Task: estimate the rev-vdW-DF2 result for the band of the Hf-O stretch of OH bonded to Hf (mixed with the torsion of OH bonded to Hf; one mode per cell) at the reacting site before the step O-H* + SiMe3(NMe2) → O-SiMe3* + HNMe2 on OH-covered monoclinic HfO$_2$($\bar{1}$11) (2.3 terminal OH nm⁻², 2.3 bridging OH nm⁻²) (in-plane cell area of 1.3 nm²).
Answer: mean length of the stretching bonds 2.050 Å

Q: What does HSE06 give for a regular Si-O bond near the interface of HfO2/SiO2 on Si(001) (1.7 Å into the amorphous SiO2 from interface 1, the upper (001) face of Si against SiO2, total charge 0, reaction: among the atoms of Si-O + H2O, a step that breaks Hf-O and O-H and forms O-H and Si-O) (remark: one path at one site in one model; a more direct path may be much lower; an end point may not be fully relaxed; not checked against measurements)?
A: The forward barrier is 3.00 eV and the reverse barrier is 0.59 eV.

Q: What does PBE0-D3(BJ) on r²SCAN+rVV10 geometries give for the reaction Si-H + NH3 → Si-NH2 + H2 of one molecule with one Si-H bond in hydrogenated amorphous silicon carbonitride (SiCN:H) with 21% H (modelled as Si46N32C26H28) (at one 1.49 Å bond picked for a low product, with the attacked Si bonded to 1 H, 2 N and 1 C, and the leaving H to 1 Si) (remark: the glass is a bond-switching model; this glass's gap and easiest reactions may be those of defects)?
A: The calculated gap of the cell at Γ (before the molecule comes) is 4.65 eV, the calculated gap of the cell at Γ (with the molecule beside it, before it reacts) is 4.65 eV, the calculated gap of the cell at Γ (at the transition state) is 4.66 eV and the calculated gap of the cell at Γ (in the product) is 4.65 eV.

Task: estimate the r²SCAN result for silicon(IV) oxide in P3$_1$21, #152 (α-quartz structure, (11$\bar{2}$0)[0001] shear, all other stress components relaxed) (remark: the indices depend on the axes' setting, which may be turned 180° about c from the usual one).
Answer: shear modulus (at small strain) 50 GPa

Q: What does r²SCAN give for fcc Cu(111) leads across roughly 15 Å of liquid-quenched TaN (lowest total energy of 3 small trial structures, bottom layer first, close-packed directions parallel, both leads aligned with one another) (remark: this method missed its lab check; a learned potential made the glass)?
A: The rigid work of separation (at the weakest rigid cut) is 2.88 J/m², the relaxed work of separation (at the weakest rigid cut) is 2.74 J/m², the rigid work of separation (between the lower Cu and the TaN) is 3.54 J/m² and the rigid work of separation (between the TaN and the upper Cu) is 3.47 J/m².

Task: estimate the rev-vdW-DF2//r²SCAN+rVV10 result for Hf(NEt2)4 adsorbed on amorphous Al2O3 with 7.2 OH per nm² (molecular adsorbate, areal density 0.45 nm⁻²) (remark: not checked against measurements; one small patch, and a learned potential made the glass; the surface is metastable, as it has a lower form; at best metastable, as a reacted form is lower in r2SCAN+rVV10).
Answer: adsorption energy (negative if bound) -1.09 eV

Task: estimate the ωB97M-V/C-PCM//B3LYP-D4 with no outer waters and a literature proton hydration energy result for the aqueous half-reaction [Cr(OH)2(H2O)4]⁺ + e⁻ ⇌ [Cr(OH)2(H2O)3] + H2O (remark: the same calculation in ωB97M-V/SMD missed its lab check).
Answer: standard reduction potential vs SHE -0.65 V

Q: What does PBEsol ΔSCF on r²SCAN+rVV10 geometries give for a surface W atom (bonded to H and 10 W, and to C and Al of the adsorbate; 0.2 Å above the adsorbate-free surface's top heavy atom) beside the adsorbed product of the step AlMe3 → AlMe2* + Me* on pristine tungsten (110) substrate (coverage = 0.88/nm2) (remark: its lab check passed, but had no case like this; the product may have lower forms)?
A: The core-level W 4f7/2 binding energy (from the Fermi level, calibrated to one measured line) is 31.45 eV and the core-level W 4f7/2 binding-energy shift (relative to the substrate's own line) is 0.06 eV.

Q: What does PBEsol give for the perovskite polymorph of SrHfO$_3$ (coherent (001) layer, biaxial misfit strain u$_m$ = 0%, Pnma phase, pseudo-cubic axes ordered a ≤ b) (remark: not checked against measurements)?
A: The lattice constant a is 4.071 Å, the lattice constant b is 4.071 Å, the lattice constant c is 4.074 Å, the volume per formula unit is 67.52 Å³, the mean bond angle at the anions that join octahedra is 156.5 degrees and the largest deviation of a cell angle from 90° is 0.4 degrees.

Q: What does r²SCAN give for the Si primary knock-on atom (PKA) in elemental silicon in Fd$\bar{3}$m, #227 (4-fold coordinated by Si, 144 atoms in the cell, 0 K, knock-on direction ≈3° from [100] and 52° from an outward bond vector, Si atom 1.4 Å ahead and 1.9 Å off that line, one run with recoil energy 15.7 eV) (remark: not checked against measurements)?
A: The potential energy over the perfect crystal's (at the trajectory's highest frame) is 14.18 eV.

Q: What does optB88-vdW//rev-vdW-DF2 give for bond scission in MoOI$_3$* yielding MoOI$_2$* + I* on hexagonal MoSi$_2$(10$\bar{1}$1) terminated by Si atoms (remark: this method puts whole depositions too far uphill; the surface itself rearranges)?
A: The reaction energy (each species adsorbed separately) is -0.87 eV.

Task: estimate the r²SCAN-D4/SMD//B3LYP-D4 with no outer waters result for the aqueous complexation reaction [Ni(H$_2$O)$_6$]2+ + CH$_4$N$_2$S = [Ni(CH$_4$N$_2$S)(H$_2$O)$_5$]2+ + H$_2$O (ligand, in any protonation state: thiourea) (remark: the same calculation in ωB97M-V/SMD missed its lab check; the method's mean absolute error on like measurements is 8.8 log units).
Answer: log10 of the binding constant at 25 °C 1.7